Simulation summary

According to rev-vdW-DF2//r²SCAN+rVV10, bis(cyclopentadienyl)ruthenium adsorbed on a full inhibitor layer of bis(dimethylamino)dimethylsilane (bound by SiMe2(NMe2)2 → SiC6H17N2* + ½ H2; 1.9 per nm²) on bare Ru(0001) (1.57 nm² cell) (remark: not checked against measurements) has a non-dissociative adsorption energy (negative if bound) of -0.66 eV.

According to optB88-vdW//r²SCAN+rVV10, tetrakis(ethylmethylamido)hafnium adsorbed on a full inhibitor layer of butanethiol (bound by BuSH + OH* → C4H9S* + H2O; 3.3 per nm²), less one molecule per cell, on amorphous HfO2 with 6.7 OH per nm² (1.19 nm² cell) (remark: not checked against measurements; one patch of a glass that a learned potential made) has a non-dissociative adsorption energy (negative if bound) of -1.50 eV.

At the rev-vdW-DF2//r²SCAN+rVV10 level, diethylzinc adsorbed on a full inhibitor layer of (dimethylamino)trimethylsilane (bound by SiMe3(NMe2) + H* → SiC3H9* + C2H7N; 2.8 per nm²) on non-crystalline SiO2 with 4.1 surface OH groups per square nanometer (1.45 nm² cell) (remark: not checked against measurements; one patch of a glass that a learned potential made; the slab has a lower form) shows a non-dissociative adsorption energy (negative if bound) of -0.45 eV.

At the optB88-vdW//r²SCAN+rVV10 level, MoCl5 adsorbed on a full inhibitor layer of ethanol (bound by EtOH → C2H5O* + ½ H2; 6.7 per nm²), less one molecule per cell, on bare tungsten(110) (1.48 nm² cell) (remark: not checked against measurements; it binds more strongly between the inhibitors; the adsorbed precursor is ionized, so this holds only at about one per cell; the reference layer relaxed to a lower form) shows a non-dissociative adsorption energy (negative if bound) of -2.00 eV.

According to rev-vdW-DF2//r²SCAN+rVV10, H2 adsorbed on N-WF5* on amorphous Si3N4 (4.3 NH2 nm⁻², 4.3 NH nm⁻²) formed from WF6 and N-H* by HF elimination (1.16 nm² cell) (remark: not checked against measurements; one patch of a glass that a learned potential made; the precursor's own reaction is doubtful; the slab has a lower form) has a non-dissociative adsorption energy (negative if bound) of -0.09 eV.

At the rev-vdW-DF2//r²SCAN+rVV10 level, H2O adsorbed on a full inhibitor layer of bis(dimethylamino)dimethylsilane (bound by SiMe2(NMe2)2 + H* → SiC4H12N* + C2H7N; 1.8 per nm²) on non-crystalline Al2O3 with 7.2 surface OH groups per square nanometer (1.11 nm² cell) (remark: r2SCAN+rVV10 missed its lab check on layers' densities and losses; one patch of a glass that a learned potential made; the slab has a lower form) shows a non-dissociative adsorption energy (negative if bound) of -0.70 eV.

According to rev-vdW-DF2//r²SCAN+rVV10, bis(cyclopentadienyl)ruthenium adsorbed on a full inhibitor layer of pyridine (bound by pyridine → C5H4N* + ½ H2; 4.7 per nm²) on bare copper(111) (1.48 nm² cell) (remark: not checked against measurements) has a non-dissociative adsorption energy (negative if bound) of -0.52 eV.

At the rev-vdW-DF2//r²SCAN+rVV10 level, (1-ethyl-1,4-cyclohexadiene)(ethylbenzene)ruthenium adsorbed on a full inhibitor layer of pyridine (bound by pyridine → C5H4N* + ½ H2; 4.5 per nm²), less one molecule per cell, on clean (100) surface of TiN (1.78 nm² cell) (remark: not checked against measurements; its electronic state is in doubt) shows a non-dissociative adsorption energy (negative if bound) of -0.55 eV.

At the optB88-vdW//r²SCAN+rVV10 level, bis(cyclopentadienyl)dihydridomolybdenum adsorbed on a full inhibitor layer of aniline (bound by aniline → C6H6N* + ½ H2; 2.6 per nm²), less one molecule per cell, on bare molybdenum(110) (1.54 nm² cell) (remark: not checked against measurements) shows a non-dissociative adsorption energy (negative if bound) of -2.09 eV.